formula  symmetry  method  conduction-band effective mass [m₀]
MgSiF6  #123  rev-vdW-DF2  0.74